DFT results

Task: estimate the DFT-PBEsol result for Nb2 Si6 Ta1 [#21].
Answer: N(E) within ~0.4 eV of E$_{F}$ 0.320 states/eV per atom